First-principles data

[RPBE ΔSCF on r2SCAN+rVV10 geometries] clean Pt(111), surface Pt atom (bonded to 9 Pt, and to Cl and Ta of the adsorbate; 0.2 Å above the adsorbate-free surface's top heavy atom) beside the adsorbed product of the step TaCl5 → TaCl4* + Cl*, θ = 0.94 nm⁻² (remark: its lab check passed, but had no case like this; the program warned about the relaxation's electronic state; the product may have lower forms): core-level Pt 4f7/2 binding energy (from the Fermi level, calibrated to one measured line) = 71.11 eV, core-level Pt 4f7/2 binding-energy shift (relative to the substrate's own line) = 0.05 eV